Simulation summary

Compound & Symmetry & Case & Functional & Length of lattice vector a [Å] & Lattice constant b [Å] & c lattice constant [Å] & Average distance from the dopant site to its 4 nearest neighbors [Å] & Relative change in volume per atom [%] \\
\hline
ordered Sc$_{0.25}$Al$_{0.75}$N & Cm, monoclinic & substitutional hafnium impurity at the scandium site (site 2 of 2), 1 out of 4 & GGA-PBE & 21.21 & 3.229 & 5.635 & 2.068 & 0.642 \\